compound & symmetry & system & method & mean distance to the nearest neighbour [Å] & distance between the film's outermost nuclei [Å] & shortest distance between two atoms [Å] \\
\hline
MgHg3ZnTe5 & Imm2 & (100) surface, 6.8 Å film & GGA-PBEsol & 2.722 & 5.101 & 2.593 \\